First-principles data

r²SCAN run on Sn4In2Ir4Ca in No. 121 finished: ε1 at 633 nm = 18, absorptive part ε2 of the complex permittivity for 633 nm light = 13
r²SCAN run on Zn3Rh4V in No. 47 finished: ε1 at 633 nm = 1.1, absorptive part ε2 of the complex permittivity for 633 nm light = 34
r²SCAN run on Zn4Cu2Sr in No. 139 finished: ε1 at 633 nm = -2.9, absorptive part ε2 of the complex permittivity for 633 nm light = 15
r²SCAN+rVV10 run on SnBaP in No. 129 finished: ε1 at 633 nm = 4.0, absorptive part ε2 of the complex permittivity for 633 nm light = 11
r²SCAN run on Ni4ScSi2 in No. 136 finished: ε1 at 633 nm = -5.4, absorptive part ε2 of the complex permittivity for 633 nm light = 17
r²SCAN run on Ga2Pt2La in No. 139 finished: ε1 at 633 nm = -4.5, absorptive part ε2 of the complex permittivity for 633 nm light = 7.8
r²SCAN run on Ti4CBi2N in P-3m1 finished: ε1 at 633 nm = -2.8, absorptive part ε2 of the complex permittivity for 633 nm light = 17
r²SCAN run on Zn2Ni9V in No. 123 finished: ε1 at 633 nm = -17, absorptive part ε2 of the complex permittivity for 633 nm light = 31